DFT results

crystal	symmetry	theory	remark	result
Ba3SrSi8O8N8	P1	r2SCAN	signs depend on the cell's orientation	electrons' part of the Pockels coefficient (r53) -0.27 pm/V; electrons' part of the Pockels coefficient (r31) -0.29 pm/V; electrons' part of the Pockels coefficient (r61) -0.03 pm/V; electrons' part of the Pockels coefficient (r21) -0.26 pm/V; electrons' part of the Pockels coefficient (r51) -0.01 pm/V; electrons' part of the Pockels coefficient (r62) -0.25 pm/V
YBiCu2O2S2	P4mm	r2SCAN	signs depend on the cell's orientation	electrons' part of the Pockels coefficient (r51) -2.68 pm/V; electrons' part of the Pockels coefficient (r13) -2.40 pm/V; electrons' part of the Pockels coefficient (r33) 2.74 pm/V
Zn3BeS4	R3m	r2SCAN	signs depend on the cell's orientation	electrons' part of the Pockels coefficient (r33) 1.24 pm/V; electrons' part of the Pockels coefficient (r22) 0.82 pm/V; electrons' part of the Pockels coefficient (r51) -0.57 pm/V; electrons' part of the Pockels coefficient (r13) -0.57 pm/V
AgPd(BF4)F2	P1	r2SCAN	signs depend on the cell's orientation	electrons' part of the Pockels coefficient (r22) -11.9 pm/V; electrons' part of the Pockels coefficient (r42) 9.03 pm/V; electrons' part of the Pockels coefficient (r12) 0.54 pm/V; electrons' part of the Pockels coefficient (r51) 5.42 pm/V; electrons' part of the Pockels coefficient (r11) 6.49 pm/V; electrons' part of the Pockels coefficient (r62) 4.96 pm/V
γ-TeO2	P212121	r2SCAN	signs depend on the cell's orientation	electrons' part of the Pockels coefficient (r41) 0.13 pm/V; electrons' part of the Pockels coefficient (r52) 0.13 pm/V; electrons' part of the Pockels coefficient (r63) 0.14 pm/V
wurtzite LiCl	-	r2SCAN	signs depend on the cell's orientation	electrons' part of the Pockels coefficient (r33) 0.36 pm/V; electrons' part of the Pockels coefficient (r13) -0.08 pm/V; electrons' part of the Pockels coefficient (r51) -0.08 pm/V
AgBO2	I-42d	r2SCAN	signs depend on the cell's orientation	electrons' part of the Pockels coefficient (r63) 0.23 pm/V; electrons' part of the Pockels coefficient (r41) 0.23 pm/V
Zn7P10 (zinc phosphide)	Fdd2	r2SCAN	signs depend on the cell's orientation	electrons' part of the Pockels coefficient (r13) -0.12 pm/V; electrons' part of the Pockels coefficient (r51) -0.12 pm/V; electrons' part of the Pockels coefficient (r23) 0.11 pm/V; electrons' part of the Pockels coefficient (r33) -0.25 pm/V; electrons' part of the Pockels coefficient (r42) 0.11 pm/V
Ca3Ga3NbSi2O14	P321	r2SCAN	signs depend on the cell's orientation	electrons' part of the Pockels coefficient (r11) 0.36 pm/V; electrons' part of the Pockels coefficient (r41) 0.00 pm/V
Ca2InGaS5	Cmc21	r2SCAN	signs depend on the cell's orientation	electrons' part of the Pockels coefficient (r23) -0.21 pm/V; electrons' part of the Pockels coefficient (r13) 0.85 pm/V; electrons' part of the Pockels coefficient (r51) 0.88 pm/V; electrons' part of the Pockels coefficient (r42) -0.21 pm/V; electrons' part of the Pockels coefficient (r33) 0.38 pm/V
Cu3VSe2S2	Cmm2	r2SCAN	signs depend on the cell's orientation	electrons' part of the Pockels coefficient (r33) 0.63 pm/V; electrons' part of the Pockels coefficient (r23) 0.47 pm/V; electrons' part of the Pockels coefficient (r51) -0.39 pm/V; electrons' part of the Pockels coefficient (r42) 0.47 pm/V; electrons' part of the Pockels coefficient (r13) -0.38 pm/V
GeAsP	P21	r2SCAN and r2SCAN+rVV10	signs depend on the cell's orientation	electrons' part of the Pockels coefficient (r52) 1.27 pm/V; electrons' part of the Pockels coefficient (r41) 1.27 pm/V; electrons' part of the Pockels coefficient (r63) 1.11 pm/V; electrons' part of the Pockels coefficient (r32) -0.35 pm/V; electrons' part of the Pockels coefficient (r12) -0.51 pm/V; electrons' part of the Pockels coefficient (r61) -0.52 pm/V
intermetallic HfAuIn	F-43m	r2SCAN	signs depend on the cell's orientation	electrons' part of the Pockels coefficient (r41) 2.40 pm/V
Li2GeF6	P321	r2SCAN	signs depend on the cell's orientation	electrons' part of the Pockels coefficient (r11) 0.01 pm/V; electrons' part of the Pockels coefficient (r41) 0.00 pm/V
CaCu2SiSe4	I-42m	r2SCAN	signs depend on the cell's orientation	electrons' part of the Pockels coefficient (r41) 1.47 pm/V; electrons' part of the Pockels coefficient (r63) 1.40 pm/V
Ag3Ga2AlSe6 (silver gallium aluminum selenide)	I-4	r2SCAN	signs depend on the cell's orientation	electrons' part of the Pockels coefficient (r41) 2.60 pm/V; electrons' part of the Pockels coefficient (r63) 2.52 pm/V; electrons' part of the Pockels coefficient (r13) -0.46 pm/V; electrons' part of the Pockels coefficient (r51) -0.47 pm/V
Ag2CdSiSeS3	Cm	r2SCAN	signs depend on the cell's orientation	electrons' part of the Pockels coefficient (r42) 0.66 pm/V; electrons' part of the Pockels coefficient (r51) -1.13 pm/V; electrons' part of the Pockels coefficient (r13) -1.13 pm/V; electrons' part of the Pockels coefficient (r23) 0.68 pm/V; electrons' part of the Pockels coefficient (r11) -0.31 pm/V; electrons' part of the Pockels coefficient (r31) -0.53 pm/V
Mg2TeS	R3m	r2SCAN and r2SCAN+rVV10	signs depend on the cell's orientation	electrons' part of the Pockels coefficient (r13) 0.61 pm/V; electrons' part of the Pockels coefficient (r33) -0.98 pm/V; electrons' part of the Pockels coefficient (r51) 0.62 pm/V; electrons' part of the Pockels coefficient (r22) 0.58 pm/V
CdZnGe2P4	I-4	r2SCAN	signs depend on the cell's orientation	electrons' part of the Pockels coefficient (r63) -3.87 pm/V; electrons' part of the Pockels coefficient (r41) -3.77 pm/V; electrons' part of the Pockels coefficient (r13) -0.12 pm/V; electrons' part of the Pockels coefficient (r51) -0.12 pm/V
Na2MgGeO4	Pc	r2SCAN	signs depend on the cell's orientation	electrons' part of the Pockels coefficient (r11) -0.19 pm/V; electrons' part of the Pockels coefficient (r31) 0.06 pm/V; electrons' part of the Pockels coefficient (r53) 0.06 pm/V; electrons' part of the Pockels coefficient (r62) 0.00 pm/V; electrons' part of the Pockels coefficient (r21) 0.00 pm/V; electrons' part of the Pockels coefficient (r51) 0.16 pm/V
BaGeTeO6	P-6c2	r2SCAN	signs depend on the cell's orientation	electrons' part of the Pockels coefficient (r22) 0.45 pm/V
MgCdS2 (magnesium cadmium sulfide)	I-42d	r2SCAN	signs depend on the cell's orientation	electrons' part of the Pockels coefficient (r63) -1.31 pm/V; electrons' part of the Pockels coefficient (r41) -1.31 pm/V
NH4Be2(BO3)F2	R3	r2SCAN and r2SCAN+rVV10	signs depend on the cell's orientation	electrons' part of the Pockels coefficient (r33) 0.08 pm/V; electrons' part of the Pockels coefficient (r22) -0.09 pm/V; electrons' part of the Pockels coefficient (r11) 0.43 pm/V; electrons' part of the Pockels coefficient (r51) 0.04 pm/V; electrons' part of the Pockels coefficient (r13) 0.04 pm/V; electrons' part of the Pockels coefficient (r41) 0.00 pm/V
NH4BePO4	Pna21	r2SCAN	signs depend on the cell's orientation	electrons' part of the Pockels coefficient (r13) -0.14 pm/V; electrons' part of the Pockels coefficient (r33) 0.17 pm/V; electrons' part of the Pockels coefficient (r42) -0.27 pm/V; electrons' part of the Pockels coefficient (r23) -0.27 pm/V; electrons' part of the Pockels coefficient (r51) -0.14 pm/V
wurtzite MgS	P63mc	r2SCAN	signs depend on the cell's orientation	electrons' part of the Pockels coefficient (r33) 0.15 pm/V; electrons' part of the Pockels coefficient (r13) 0.16 pm/V; electrons' part of the Pockels coefficient (r51) 0.16 pm/V
Pb2B2O5	P1	r2SCAN	signs depend on the cell's orientation	electrons' part of the Pockels coefficient (r51) -0.56 pm/V; electrons' part of the Pockels coefficient (r23) 0.14 pm/V; electrons' part of the Pockels coefficient (r63) -0.42 pm/V; electrons' part of the Pockels coefficient (r11) 0.15 pm/V; electrons' part of the Pockels coefficient (r21) 0.29 pm/V; electrons' part of the Pockels coefficient (r52) -0.39 pm/V
smirnite (Bi2O2(TeO3))	-	r2SCAN and r2SCAN+rVV10	signs depend on the cell's orientation	electrons' part of the Pockels coefficient (r13) 0.53 pm/V; electrons' part of the Pockels coefficient (r42) -0.53 pm/V; electrons' part of the Pockels coefficient (r51) 0.50 pm/V; electrons' part of the Pockels coefficient (r33) -0.89 pm/V; electrons' part of the Pockels coefficient (r23) -0.55 pm/V
KCu2VS4 (potassium copper vanadium sulfide)	Ama2	r2SCAN	signs depend on the cell's orientation	electrons' part of the Pockels coefficient (r23) 1.90 pm/V; electrons' part of the Pockels coefficient (r33) 0.98 pm/V; electrons' part of the Pockels coefficient (r42) 1.48 pm/V; electrons' part of the Pockels coefficient (r51) -0.70 pm/V; electrons' part of the Pockels coefficient (r13) -0.84 pm/V
β-NaFeO2-type MgSiN2	-	r2SCAN	signs depend on the cell's orientation	electrons' part of the Pockels coefficient (r33) 0.24 pm/V; electrons' part of the Pockels coefficient (r13) 0.08 pm/V; electrons' part of the Pockels coefficient (r23) 0.27 pm/V; electrons' part of the Pockels coefficient (r51) 0.08 pm/V; electrons' part of the Pockels coefficient (r42) 0.27 pm/V
LaYCu2O2Se2	P4mm	r2SCAN	signs depend on the cell's orientation	electrons' part of the Pockels coefficient (r33) 0.06 pm/V; electrons' part of the Pockels coefficient (r13) 0.31 pm/V; electrons' part of the Pockels coefficient (r51) 0.37 pm/V
ZnIn2Te2Se2	C2	r2SCAN and r2SCAN+rVV10	signs depend on the cell's orientation	electrons' part of the Pockels coefficient (r12) -5.00 pm/V; electrons' part of the Pockels coefficient (r61) -5.54 pm/V; electrons' part of the Pockels coefficient (r43) 3.37 pm/V; electrons' part of the Pockels coefficient (r32) 3.35 pm/V; electrons' part of the Pockels coefficient (r22) -0.48 pm/V; electrons' part of the Pockels coefficient (r41) 0.13 pm/V
Aurivillius-phase SrBi2Ta2O9	Cmc21	r2SCAN	signs depend on the cell's orientation	electrons' part of the Pockels coefficient (r33) 0.65 pm/V; electrons' part of the Pockels coefficient (r23) 0.39 pm/V; electrons' part of the Pockels coefficient (r42) 0.39 pm/V; electrons' part of the Pockels coefficient (r13) -0.06 pm/V; electrons' part of the Pockels coefficient (r51) -0.06 pm/V